DFT results

cubic Ag₂La [Fd-3m, No. 227] was studied in PET-OMAD-S (machine-learned potential), where its volume equals 22.2 Å³ per atom.
Within rVV10, a sheet of monoclinic ordered Hf₀.₅Ti₀.₅GeTe₄ [Cm, No. 8] (thickness of 2 layers) is found to have an ionization energy of 4.80 eV.
Within DFT-PBEsol, La_Ba in elemental barium-I (1 of 32 replaced) is found to have a lattice constant a of 4.857 Å, a mean distance from the doped site to its 8 nearest neighbours of 4.088 Å and a change in volume per atom of -1.750 %.
Ge3SiO8 [Immm] was studied in DFT-r2SCAN, where its lattice constant a equals 5.655 Å, its lattice constant b equals 6.154 Å and its lattice constant c equals 6.171 Å.
Within DFT (LDA), neutral V_O (site 5 of 6) in orthorhombic ordered Hf₀.₂₅Zr₀.₇₅O₂ [Pmm2, No. 25] (24-atom supercell) is found to have a calculated widest gap near the Fermi level of 2.582 eV and a calculated gap between filled and empty levels of 0.824 eV.
Within PBE+D3(BJ), the (100) surface plane of tetragonal CdBaPF [P4/nmm, No. 129] (d_slab = 10.9 Å) is found to have an electron affinity of 2.55 eV.
Within HSE06@PBE, neutral Mo_W in a sheet of Mo₂WS₆ (36-atom supercell) is found to have an ionization energy of 6.07 eV.
The (100) surface plane of monoclinic ordered Hf₀.₅Ti₀.₅O₂ [C2/m, No. 12] (d_slab = 10.2 Å) was studied in DFT-PBE, where its calculated band gap equals 2.28 eV. Measurements on Hf0.5Ti0.5O2 (orthorhombic, Pbcn) find an optical gap of 3.42 eV (film, as deposited, indirect allowed transition, XPS Hf:Ti 0.48:0.52, optical absorption).